Calculations on the initial uptake of dichlorobis(cyclopentadienyl)hafnium with no inhibitor on clean Pt(111) vs. amorphous SiO2 with 4.1 OH/nm² (precursor at 10 Pa) with transition-state theory on r2SCAN+rVV10 (no better than guessing on published processes) (remark: this method missed its lab check on sticking probabilities; first steps on ideal surfaces, not a film's selectivity; one patch of a glass that a learned potential made; the limits are for a further step that takes 1 s or no time; the reference surface relaxed to a lower form; the slab has a lower form; this approach missed its lab check on selectivity; uptake on Pt(111) may be too high; uptake on SiO2 may be too low) yield a lower bound on the base-10 logarithm of the uptake rate on Pt(111) relative to SiO2 at 150 °C of 0.0 and an upper limit of the log10 uptake-rate ratio Pt(111)/SiO2 at 150 °C of 2.0.